Computed values

| Crystal | Space group | System | Theory | Remark | Result |
|---|---|---|---|---|---|
| RuAl2 | I4/mmm | -0.5% uniaxial strain along [001] | SG4 | - | E_strain 0.260 meV/atom; uniaxial stress σ (positive in tension) -1.164 GPa |
| Ba4MgAgSn4 | Cm | +2.25% shear strain between [100] and [010] | DFT-PBEsol | - | electronic density of states near the Fermi level (within about 0.2 eV) 0.470 states/eV per atom; E_strain 1.091 meV/atom; shear stress σs 0.472 GPa |
| FeZnPb2O6 (iron zinc lead oxide) | No. 146 | - | PET-OMat-S (machine-learned potential) | - | bulk modulus 122 GPa |
| RhBiSe (rhodium bismuth selenide) | No. 198 | (111) biaxial strain, ε = +1% | sX-LDA | - | computed band gap 0.40 eV |
| NaMoIn2F6 (sodium molybdenum indium fluoride) | No. 139 | - | TPSSh | - | highest spin magnetic moment among all atomic sites 2.534 Bohr magnetons |
| YScO4 (yttrium scandium oxide) | No. 8 | (001) biaxial strain, ε = -1% | SevenNet-0 (machine-learned potential) | - | E_strain 1.528 meV/atom; mean in-plane stress σ∥ (positive = tensile) -2.064 GPa |
| Pd2GeO6 | No. 12 | - | SevenNet-0 (machine-learned potential) | doubtful: it includes the strain energy of another functional's geometry | formation energy per atom -0.64 eV atom⁻¹ |
| SnC | Fm-3m | - | PET-MAD-S 1.6 (machine-learned potential) | - | volume per atom 13.4 Å3/atom |
| LaYLiAl intermetallic | No. 99 | - | PET-OMat-S (machine-learned potential) | without LO-TO splitting | ω_max(Γ) 290 cm-1 |
| Na2Se5 (sodium selenide) | No. 12 | +1.5% [001]/[010] shear strain | evGW0@r2SCAN | - | optical absorption threshold at 10 per micron 2.134 eV; R(589 nm) 35.36 %; n(589 nm) 3.883; optical constant k at λ = 589 nm 0.430; n(193 nm) 1.469; optical constant k at λ = 193 nm 1.480 |
| XeF3 | No. 14 | - | r2SCAN+D3(BJ) | - | effective mass of electrons 1.75 m_e |
| ScInS2 | R3m | at 2 GPa | DFT-HSE06 | - | volume per atom 21.9 Å3/atom |
| TiW3Co8 intermetallic | No. 156 | - | PET-OMat-S (machine-learned potential) | - | Hill-averaged shear modulus GH 101.7 GPa; Young's modulus (Voigt–Reuss–Hill average) 263.8 GPa; c11 389.7 GPa; c12 139.2 GPa; c13 135.2 GPa; c33 359.4 GPa |
| GeSb4S7 | No. 164 | (0001) biaxial strain, ε = +1.5% | r2SCAN+rVV10 | - | volume per atom 23.8 Å3/atom |
| Cu2B2SSe3 | Pc | - | DFT-PBEsol | doubtful: it relaxed to a cell whose proportions differ from the given one's by over 8% | volume per atom 15.8 Å3/atom |
| Sc6Si2BC | No. 12 | - | vdW-DF-cx | - | electronic density of states near the Fermi level (within about 0.2 eV) 0.823 states/eV per atom |
| ordered Sn1.5Si0.5Pb | No. 156 | - | DFT-r2SCAN | - | volumetric mass density 6.388 g/cc; average nearest-neighbor distance 2.768 Å; cell parameter a 4.580 Å; unit-cell edge length c 22.86 Å; average distance from the Pb site to its 4 nearest neighbors 2.876 Å |
| C4H12Cl2CoN20 | P4nc | at 16 GPa | DFT-HSE06 | doubtful | hole eff. mass (directional harmonic avg.) 0.921 m_e |
| Cu5Ge (copper germanide) | No. 155 | -0.75% uniaxial strain parallel to [11-20] | DFT-r2SCAN | - | volume per atom 12.0 Å3/atom |
| MoGa intermetallic | No. 62 | - | vdW-DF-C09 | doubtful: it includes the strain energy of another functional's geometry | formation energy per atom 0.17 eV atom⁻¹ |
| CuCa2GaTe4 (copper calcium gallium telluride) | No. 121 | - | DFT-PBEsol | - | volume per atom 34.0 Å3/atom |
| Pb3SnSe3Te | No. 38 | (001) plane strained biaxially by -3%, remaining dimensions unchanged | DFT (LDA) | - | E_strain 23.42 meV/atom; mean in-plane stress σ∥ (positive = tensile) -4.602 GPa |
| CdHgZn4O6 (cadmium mercury zinc oxide) | No. 156 | - | B3LYP | - | volume per atom 14.0 Å3/atom |
| NbIrGa5 intermetallic | No. 123 | - | HSE12s | - | computed band gap 0.00 eV |